## amorphous indium gallium tin oxide (In:Ga:Sn = 1:1:1 in atomic ratio) with interstitial hydrogen, mean value over the sites
HISS + transition-state theory with r²SCAN prefactors results
remark: a learned potential made the glass; not checked against measurements
lg(k/s⁻¹) of the lowest-barrier H⁺ hop to a different O at 100 °C, charge state +1: 1.6
lg(k/s⁻¹) of the lowest-barrier H⁺ hop to a different O at 250 °C, charge state +1: 4.9
lg(k/s⁻¹) of the lowest-barrier H⁺ hop to a different O at 400 °C, charge state +1: 6.7

## an interstitial N2 molecule in amorphous In-Ga-Zn oxide (In:Ga:Zn = 3:1:1), mean over sites beside voids
HISS + transition-state theory with r²SCAN prefactors results
remark: a learned potential made the glass; not checked against measurements; a lower hop is often missed; one hop doesn't show how mobile it is
log10 rate of the lowest-barrier N₂ diffusion hop, in s⁻¹, charge state 0, T = 100 °C: -18.5
log10 rate of the lowest-barrier N₂ diffusion hop, in s⁻¹, charge state 0, T = 250 °C: -9.7
log10 rate of the lowest-barrier N₂ diffusion hop, in s⁻¹, charge state 0, T = 400 °C: -4.8

## V_O defect in amorphous In-Hf-Zn oxide, In/Hf/Zn = 3/1/2, mean value over the sites
DD-PBE0 + transition-state theory with r²SCAN prefactors results
remark: a learned potential made the glass; not checked against measurements; in r2SCAN it would probably ionise first at most sites; a larger cell would probably lower r2SCAN's barrier at most sites
lg(k/s⁻¹) of lowest-barrier vacancy hopping at 100 °C in charge state 0: -4.4
lg(k/s⁻¹) of lowest-barrier vacancy hopping at 250 °C in charge state 0: 0.8
lg(k/s⁻¹) of lowest-barrier vacancy hopping at 400 °C in charge state 0: 3.6

## N₂ interstitial in melt-quenched amorphous InGaZnO₄ (quench rate: 3 K/ps), averaged over void-adjacent sites
HSE06 (relaxed in HSE06) + transition-state theory with r²SCAN prefactors results
remark: a learned potential made the glass; not checked against measurements; a lower hop is often missed; one hop doesn't show how mobile it is
log10 rate of the lowest-barrier N₂ diffusion hop, in s⁻¹, charge state 0, T = 100 °C: -10.2
log10 rate of the lowest-barrier N₂ diffusion hop, in s⁻¹, charge state 0, T = 250 °C: -3.6
log10 rate of the lowest-barrier N₂ diffusion hop, in s⁻¹, charge state 0, T = 400 °C: 0.1

## interstitial H in non-crystalline In-Si oxide of metal ratio In:Si = 14:1, mean value over the sites
r²SCAN + transition-state theory results
remark: a learned potential made the glass; not checked against measurements
lg(k/s⁻¹) of the lowest-barrier H⁺ hop to a different O at 100 °C, charge state +1: 6.3
lg(k/s⁻¹) of the lowest-barrier H⁺ hop to a different O at 250 °C, charge state +1: 8.2
lg(k/s⁻¹) of the lowest-barrier H⁺ hop to a different O at 400 °C, charge state +1: 9.2

## an O vacancy holding two H in amorphous Ga-Zn oxide (Ga:Zn = 1:5), mean over sites
HSE06 + transition-state theory with r²SCAN prefactors results
remark: a learned potential made the glass; not checked against measurements
common logarithm of the lowest-barrier rate per second for two H on metal sites combining into H₂, q = 0, 100 °C: -12.9
common logarithm of the lowest-barrier rate per second for two H on metal sites combining into H₂, q = 0, 250 °C: -5.2
common logarithm of the lowest-barrier rate per second for two H on metal sites combining into H₂, q = 0, 400 °C: -0.9

## interstitial O in amorphous In-Ga-Zn oxide (In:Ga:Zn = 3:2:1), mean over sites
DD-PBE0 + transition-state theory with r²SCAN prefactors results
remark: a learned potential made the glass; not checked against measurements; it may sooner change its charge at most sites; a lower hop is often missed
log10 k_hop, O-O bond passing to a different O pair via the lowest barrier, k in s⁻¹, q = 0, 100 °C: -6.8
log10 k_hop, O-O bond passing to a different O pair via the lowest barrier, k in s⁻¹, q = 0, 250 °C: -1.1
log10 k_hop, O-O bond passing to a different O pair via the lowest barrier, k in s⁻¹, q = 0, 400 °C: 2.1

## interstitial Cl in amorphous Ga-Zn oxide (Ga:Zn = 5:1), mean over sites
DD-PBE0 + transition-state theory with r²SCAN prefactors results
remark: a learned potential made the glass; not checked against measurements; a lower hop is often missed; one hop doesn't show how mobile it is
log10 of the lowest-barrier Cl jump rate, s⁻¹, charge state -1, T = 100 °C: -3.8
log10 of the lowest-barrier Cl jump rate, s⁻¹, charge state -1, T = 250 °C: 1.1
log10 of the lowest-barrier Cl jump rate, s⁻¹, charge state -1, T = 400 °C: 3.8

## an O vacancy holding one H in amorphous In-Sc oxide (In:Sc = 5:1), mean over sites
DD-PBE0 + transition-state theory with r²SCAN prefactors results
remark: a learned potential made the glass; not checked against measurements; in r2SCAN it would probably ionise first at some sites
log10 of the hop rate (s⁻¹) for the lowest-barrier jump of metal-bound H to form a hydroxyl, charge state +1, 100 °C: -6.0
log10 of the hop rate (s⁻¹) for the lowest-barrier jump of metal-bound H to form a hydroxyl, charge state +1, 250 °C: -0.5
log10 of the hop rate (s⁻¹) for the lowest-barrier jump of metal-bound H to form a hydroxyl, charge state +1, 400 °C: 2.6

## interstitial H in amorphous In-Y oxide (In:Y = 5:1), mean over sites
HSE06 + transition-state theory with r²SCAN prefactors results
remark: a learned potential made the glass; not checked against measurements
lg(k/s⁻¹) of the lowest-barrier H⁺ hop to a different O at 100 °C, charge state +1: 4.8
lg(k/s⁻¹) of the lowest-barrier H⁺ hop to a different O at 250 °C, charge state +1: 7.2

## amorphous indium aluminum zinc oxide (In:Al:Zn = 3:1:2 in atomic ratio) with interstitial hydrogen, mean value over the sites
HISS + transition-state theory with r²SCAN prefactors results
remark: a learned potential made the glass; not checked against measurements; in r2SCAN it would probably ionise first at some sites; a larger cell would probably lower r2SCAN's barrier at most sites
log10 of the hop rate (s⁻¹) for the lowest-barrier jump of metal-bound H to form a hydroxyl, charge state -1, 100 °C: -3.8
log10 of the hop rate (s⁻¹) for the lowest-barrier jump of metal-bound H to form a hydroxyl, charge state -1, 250 °C: 1.1
log10 of the hop rate (s⁻¹) for the lowest-barrier jump of metal-bound H to form a hydroxyl, charge state -1, 400 °C: 3.8

## amorphous indium gallium zinc oxide (In:Ga:Zn = 2:1:3 in atomic ratio) with interstitial hydrogen, mean value over the sites
HSE06 + transition-state theory with r²SCAN prefactors results
remark: a learned potential made the glass; not checked against measurements; only 11 of 28 sites gave a value; in r2SCAN it would probably ionise first at some sites; a larger cell would probably lower r2SCAN's barrier at most sites
log10 of the hop rate (s⁻¹) for the lowest-barrier jump of metal-bound H to form a hydroxyl, charge state -1, 100 °C: 0.5

## hydrogen interstitial (H_i) in amorphous SnO₂, mean value over the sites
HSE06 (relaxed in HSE06) + transition-state theory with r²SCAN prefactors results
remark: a learned potential made the glass; not checked against measurements; only 4 of 18 sites gave a value; in r2SCAN it would probably ionise first at some sites; a larger cell would probably lower r2SCAN's barrier at some sites
log10 of the hop rate (s⁻¹) for the lowest-barrier jump of metal-bound H to form a hydroxyl, charge state -1, 100 °C: 4.2
log10 of the hop rate (s⁻¹) for the lowest-barrier jump of metal-bound H to form a hydroxyl, charge state -1, 250 °C: 6.8
log10 of the hop rate (s⁻¹) for the lowest-barrier jump of metal-bound H to form a hydroxyl, charge state -1, 400 °C: 8.3

## amorphous indium gallium zinc oxide (In:Ga:Zn = 10:1:1 in atomic ratio) with interstitial oxygen, mean value over the sites
r²SCAN + transition-state theory results
remark: a learned potential made the glass; not checked against measurements; it may sooner change its charge at most sites; a lower hop is often missed
log10 k_hop, O-O bond passing to a different O pair via the lowest barrier, k in s⁻¹, q = 0, 100 °C: -0.6
log10 k_hop, O-O bond passing to a different O pair via the lowest barrier, k in s⁻¹, q = 0, 250 °C: 3.3
log10 k_hop, O-O bond passing to a different O pair via the lowest barrier, k in s⁻¹, q = 0, 400 °C: 5.5

## an O vacancy holding one H in amorphous In-Hf oxide (In:Hf = 5:1), mean over sites
HSE06 (relaxed in HSE06) + transition-state theory with r²SCAN prefactors results
remark: a learned potential made the glass; not checked against measurements; in r2SCAN it would probably ionise first at some sites
log10 of the hop rate (s⁻¹) for the lowest-barrier jump of metal-bound H to form a hydroxyl, charge state +1, 100 °C: -2.5
log10 of the hop rate (s⁻¹) for the lowest-barrier jump of metal-bound H to form a hydroxyl, charge state +1, 250 °C: 1.9
log10 of the hop rate (s⁻¹) for the lowest-barrier jump of metal-bound H to form a hydroxyl, charge state +1, 400 °C: 4.4

## an O vacancy in amorphous Ga-Zn oxide (Ga:Zn = 2:1), mean over sites
HSE06 (relaxed in HSE06) + transition-state theory with r²SCAN prefactors results
remark: a learned potential made the glass; not checked against measurements; in r2SCAN it would probably ionise first at most sites; a larger cell would probably lower r2SCAN's barrier at some sites
lg(k/s⁻¹) of lowest-barrier vacancy hopping at 100 °C in charge state 0: -11.1
lg(k/s⁻¹) of lowest-barrier vacancy hopping at 400 °C in charge state 0: 0.0

## F on O's site in amorphous In-Ga-Zn oxide (In:Ga:Zn = 2:3:1), mean over sites
HSE06 + transition-state theory with r²SCAN prefactors results
remark: a learned potential made the glass; not checked against measurements; a lower hop is often missed; one hop doesn't show how mobile it is
log10 of the lowest-barrier F jump rate, s⁻¹, charge state +1, T = 100 °C: -8.3
log10 of the lowest-barrier F jump rate, s⁻¹, charge state +1, T = 250 °C: -2.2
log10 of the lowest-barrier F jump rate, s⁻¹, charge state +1, T = 400 °C: 1.2

## F on O's site in amorphous In-Zn oxide (In:Zn = 1:3), mean over sites
HSE06 + transition-state theory with r²SCAN prefactors results
remark: a learned potential made the glass; not checked against measurements; a lower hop is often missed; one hop doesn't show how mobile it is
log10 of the lowest-barrier F jump rate, s⁻¹, charge state +1, T = 100 °C: -9.1
log10 of the lowest-barrier F jump rate, s⁻¹, charge state +1, T = 250 °C: -2.8
log10 of the lowest-barrier F jump rate, s⁻¹, charge state +1, T = 400 °C: 0.7